{"formula": "4H-CSi", "case": "O-Sc pair (O_C–Sc_Si), 4H polytype, charge 0, spin 1/2, on the hexagonal site of C and the quasi-cubic site of Si, about C1 symmetry, nucleus: Si with 4 C at 1.87 to 1.89 Å, 2.92 Å from the atom with the most spin", "xc": "DD-PBE0 on HSE06 geometries", "remark": "the isotropic part lacks core polarization", "isotropic HFCC of ²⁹Si [MHz]": -48.8, "anisotropic HF interaction constant b for ²⁹Si (defined by A∥ = a + 2b) [MHz]": -3.24}
{"formula": "amorphous Ga-Zn oxide (Ga:Zn = 2:1)", "case": "O atom (bonded to 2 Ga and 1 Zn; 3.53 Å from the defect) at interstitial H (charge +1; as a hydroxyl; nearest metals Zn at 2.3 Å, Ga at 2.4 Å, Zn at 2.5 Å, Ga at 2.7 Å and Ga at 3.2 Å)", "xc": "LAK on r2SCAN geometries", "remark": "such values missed their lab check; a learned potential made the glass; includes a lasting rearrangement of the glass", "¹⁷O C_Q [MHz]": 4.00}
{"formula": "intermediate II of the aqueous-phase hydrolysis of Ge–O in Ge(OH)3–OGe(OH)3 (GeO2 cluster)", "case": "6 further explicit waters, in pure water, associative path; at this point: adduct", "xc": "B3LYP-D4/C-PCM", "length of the Ge–O bond to the leaving group [Å]": 1.932}
{"formula": "insertion reaction Ta(CH3)3Cl2 + SiF2 → Ta(SiF2CH3)(CH3)2Cl2 in the gas phase", "xc": "ωB97M-V on a saddle from the learned potential OrbMol-v2", "remark": "not checked against measurements; DFT didn't confirm this saddle", "Eel(TS) − ΣE_el(isolated reactants) for the singlet path [kJ/mol]": -12.6}
{"formula": "elementary step CH3N(CH2)CHCH(O)N(CH3)CH3* + * → CH3N(CH)CHCH(O)N(CH3)CH3* + H* on Co(0001)", "xc": "r2SCAN+rVV10//rev-vdW-DF2", "remark": "not checked against measurements", "ΔEr (each adsorbed species calculated separately) [eV]": -0.25}
{"formula": "NTi2", "sg": "P42/mnm", "case": "Hf diffusion by exchange with a vacancy, replacing titanium, with a titanium-site vacancy as its partner", "xc": "r2SCAN meta-GGA", "remark": "not checked against measurements", "Eb(solute–vacancy), with Eb > 0 for attraction [eV]": 0.17}
{"formula": "amorphous indium-zinc oxide (2:1 In:Zn)", "case": "In atom (bonded to 5 O; 3.16 Å from the defect) at interstitial H (charge -1; as H on metal; nearest metals In at 1.8 Å, In at 1.8 Å, In at 3.2 Å, In at 3.5 Å and In at 3.6 Å)", "xc": "r2SCAN meta-GGA", "remark": "not checked against measurements; a learned potential made the glass; usually not the lowest form at this charge; includes a lasting rearrangement of the glass; without the cell's charged background, about 0.2 eV higher per unit of positive charge; with the core hole its sign may differ", "In 1s BE shift (initial state only) vs. mean In BE of the defect-free film [eV]": 0.22, "change in the atom's initial-state In 1s binding energy on introducing the defect [eV]": 0.04}
{"formula": "monoclinic HfO2", "sg": "P21/c", "case": "Sn on Hf's site next to Y on Hf's site, charge 0, spin 1/2, about C1 symmetry, nucleus: O with 1 Sn at 2.01 Å, 1 Hf at 2.10 Å, 1 O at 2.23 Å and 1 Y at 2.39 Å, 2.23 Å from the atom with the most spin", "xc": "r2SCAN on HSE06 geometries", "remark": "in a test radical the isotropic part was over 25% off the all-electron value", "isotropic part of the ¹⁷O hyperfine tensor [MHz]": -56.2, "anisotropic ¹⁷O hyperfine coupling constant b (A∥ = a + 2b) [MHz]": -56.0}
{"formula": "clean Si(001)-2×1 at an in-plane strain of −1.5%", "case": "neutral Al atom on Si's site, cell cross-section 2.29 nm² parallel to the surface", "xc": "RPBE//r2SCAN+rVV10", "remark": "r2SCAN+rVV10 missed its lab check; may include the trapping of the dopant's carrier", "segregation energy from the ninth to the top atomic layer, negative if favourable [eV]": -0.96, "ΔE_seg (L9 → L3, trough site between dimer rows), <0 favourable [eV]": -0.25, "fourth-layer segregation energy between the dimer rows, referenced to the ninth layer, negative if favourable [eV]": -0.17, "segregation energy from the ninth to the sixth atomic layer, negative if favourable [eV]": -0.03}
{"formula": "α-quartz GeO2", "sg": "P3121", "case": "Hf on Ge's site next to interstitial H, charge 0, spin 1/2, about C1 symmetry, nucleus: O with 1 Ge at 1.72 Å and 1 Hf at 1.93 Å, 3.38 Å from the atom with the most spin", "xc": "HSE06 hybrid DFT", "remark": "this charge is never the stable one", "smallest-magnitude principal value of the ¹⁷O hyperfine tensor [MHz]": -18.9, "¹⁷O HFC principal value Aii (second largest in magnitude) [MHz]": -19.3, "principal component of A(¹⁷O) with the largest absolute value [MHz]": -22.9, "core correction A1c to the ¹⁷O Fermi-contact hyperfine coupling [MHz]": 0.45}
{"formula": "TiN/Al0.67Sc0.33N/TiN stack in short circuit ((0001)-oriented wurtzite film, Ti-terminated (111) electrodes)", "case": "8 cation planes thick, ordered alloy with zigzag chains of the rarer cation, rock-salt TiN strained to fit the film, abrupt single-domain model, with Nb in place of the metal of the electrode's first plane at its top interface", "xc": "r2SCAN+rVV10", "remark": "not checked against measurements; the electrode is strained by up to 5.6%", "average electron barrier of the two contacts, poled up minus poled down [eV]": -0.09, "energy difference between polarization states (up minus down) [J/m^2]": -0.29, "top electrode (TE) bias at which neither polarisation direction is energetically favoured (first-order approximation) [V]": 0.13}
{"formula": "individual Ni atom on the (110) surface of Cu", "xc": "transition-state theory on r2SCAN+rVV10", "remark": "this method missed its lab check on barriers", "Γ_hop per path in the second easiest direction at 25 °C [s⁻¹]": 4.6e-13, "Γ_hop per path in the second easiest direction at 100 °C [s⁻¹]": 4.8e-08, "Γ_hop per path in the second easiest direction at 250 °C [s⁻¹]": 0.025, "Γ_hop per path in the second easiest direction at 400 °C [s⁻¹]": 37}
{"formula": "c-In2O3", "case": "Ga-N pair (Ga_In–N_O), charge +3, spin 1, on the In site with 6 O at a mean 2.19 Å, about C1 symmetry, nucleus: In with 5 O at 2.09 to 2.17 Å, 2.87 Å from the atom with the most spin", "xc": "r2SCAN on HSE06 geometries", "remark": "the ground state is unsure; the isotropic part lacks core polarization", "isotropic hyperfine coupling constant a_iso for ¹¹⁵In [MHz]": -18.9, "¹¹⁵In dipolar hyperfine coupling T (A∥ = A_iso + 2T) [MHz]": 2.37}
{"formula": "diamond (C)", "case": "Fe at a substitutional site (Fe_C), lowest-energy configuration for each charge state", "xc": "HSE06 hybrid DFT", "min eig(Pij), elastic dipole tensor, q = -1, EF − E_VBM = 0 (positive for expansion) [eV]": 21.4, "elastic dipole tensor, middle principal component, q = -1, EF at VBM, positive if the defect expands the lattice [eV]": 21.4, "largest principal value of the elastic dipole tensor in charge state -1 with the Fermi level at the VBM (positive for lattice expansion) [eV]": 32.8}
{"formula": "bare In0.5Ga0.5As (110) substrate", "case": "O atom (bonded to As and 2 Ga of the surface) of reacted O3 (split into O2 (on As and Ga) and O (on As and Ga)), 0.69 nm⁻² coverage", "xc": "HSE06 ΔSCF on r2SCAN+rVV10 geometries", "remark": "its lab check passed, but had no case like this; the alloy is an ordered stand-in; other products may be lower", "EB(O 1s) (adsorbate-free surface E_vac = 0, calibrated to one experimental line) [eV]": 535.49}
{"formula": "Si(100)-(2×1) fully terminated by H–Si–Si–OH dimers, all oriented the same way along the row", "case": "reaction O-H* + O-SiH2(NEt2)* → (O)2SiH2* + HNEt2 (later ligand exchange; following O-H* + SiH2(NEt2)2 → O-SiH2(NEt2)* + HNEt2; the grafted Si is bonded to one O of the surface), calculated in a cell of 1.18 square nanometers", "xc": "r2SCAN+rVV10", "remark": "this method missed its lab check on barriers; may be largely strain", "activation energy Ea [eV]": 0.81, "E(TS) − E(adsorbed products) [eV]": 0.92}
{"formula": "cyclo-C(O)CCH2CHCHCCHCH_ads at the Rh(100) surface", "xc": "optB88-vdW//rev-vdW-DF2", "remark": "the same calculation in rev-vdW-DF2 missed its lab check", "E_f [H2O(g)/CH4(g)/H2(g) reference] [eV]": 7.74}
{"formula": "glassy HfSiO4", "case": "reaction Hf-O + H2S → Hf-SH + H-O of one molecule with one Hf-O bond, one representative bond, d(Hf–O) = 2.06 Å, forming ∠Hf–O–Hf = 111° and 115°, attacked Hf bound to 6 O, leaving O to 3 Hf", "xc": "PBE0-D3(BJ) on r2SCAN+rVV10 geometries", "remark": "not checked against measurements; a learned potential made the glass; other bonds change too; the search is unsure in glasses with a metal", "initial-state energy (molecule next to the bond) referenced to the free gas and the bare glass [eV]": 0.72}
{"formula": "clean (0001) surface of α-quartz SiO2, reconstructed into siloxane bridges", "case": "Cl atom (in Cl3Hf; bonded to Hf; Cl-Hf 2.30 Å; one of 2 alike) of the adsorbed product of the step HfCl4 → HfCl3* + Cl*, 0.70 nm⁻² coverage", "xc": "PBEsol ΔSCF on r2SCAN+rVV10 geometries", "remark": "not checked against measurements; the product may have lower forms", "Cl 2p3/2 core-electron binding energy shift (ΔCEBE) relative to Cl bound to Hf in an isolated HfCl4 molecule [eV]": -1.55}
{"formula": "solution-phase reaction [TaO(OH)4(H2O)]⁻ + C4H6O5 ⇌ [Ta(C4H3O5)(OH)3]⁻ + 3 H2O in water", "case": "ligand, in any protonation state: L-malate", "xc": "r2SCAN-D4/SMD//B3LYP-D4 with 12 explicit outer waters", "remark": "not checked against measurements, and ωB97M-V/SMD's mean absolute error on binding constants is 2.5 log units", "log K at 25 °C": 12.3}
{"formula": "vacant O site near the amorphous SiO2/monolayer MoS2 interface", "case": "2.5 Å into the amorphous SiO2 from interface 1, total charge 0, reaction: Si-Si + NH3 → Si-NH2 + H-Si", "xc": "RPBE", "remark": "one path at one site in one model; not checked against measurements", "energy of the initial state with respect to the neutral site plus free NH3 [eV]": -0.51, "TS energy referenced to the separated reactants, neutral site and gas-phase NH3 [eV]": 1.10, "FS energy referenced to the separated reactants, neutral site and gas-phase NH3 [eV]": -1.38}
{"formula": "CTa", "sg": "Fm-3m", "case": "bound S–vacancy pair, with the vacancy on the C site,, 6 Ta and 12 C around the S atom, energy to form the vacancy counted, S2 gas as the S source, removed C placed in a pure C reservoir", "xc": "RPBE on rescaled r2SCAN geometries", "remark": "not checked against measurements", "E_sol (no ZPE) [eV]": 1.41, "dissolution energy with r2SCAN zero-point correction [eV]": 1.46}
{"formula": "interstitial H near the interface of ZrO2/SiO2 on Si(001)", "case": "0.7 Å into the amorphous SiO2 from interface 2, the first interface of SiO2 with ZrO2, bonded to 1 O at charge +1, bonded to 1 Zr at charge -1, Fermi level at the VBM of Si, against H2 molecules", "xc": "HISS", "remark": "one site in one model; its depth differs with its charge; not checked against measurements", "formation energy for a defect charge of -1 [eV]": 0.89}
{"formula": "rutile O2Sn", "sg": "P42/mnm", "case": "Cd substitutional on Sn (Cd_Sn), μ_tot(q = +1) = 3 μB, μ_tot(q = 0) = 2 μB, q = 0 in a metastable atomic configuration", "xc": "DD-r2SCAN", "remark": "such values missed their lab check", "Franck–Condon relaxation energy in charge state +1 after a vertical transition from charge state 0 [eV]": 0.63, "Huang–Rhys factor on the q = +1 potential energy surface, starting from the q = 0 structure": 12, "effective mode energy in charge state +1, one-dimensional +1/0 configuration coordinate [meV]": 43, "Franck–Condon relaxation energy in charge state 0 after a vertical transition from charge state +1 [eV]": 0.69, "Huang–Rhys factor on the q = 0 potential energy surface, starting from the q = +1 structure": 12, "effective mode energy in charge state 0, one-dimensional +1/0 configuration coordinate [meV]": 47}